Simulation summary

formula	space group	functional	energy relative to the composition-weighted average of AgInS<sub>2</sub> and AgInSe<sub>2</sub> in their Pna21 forms [meV/atom]
Ag4In4Se5S3	P1	PBEsol	1.659
Ag4In4Se3S5	P1	PBEsol	3.024